Computed values

Mg3SnSe4 (Pm-3m) / MACE-MPA-0 (machine-learned potential) (remark: doubtful: the cell and its end members may not have kept one structure) / energy of mixing from SnSe and MgSe in the Fm-3m structure: 69.40 meV/atom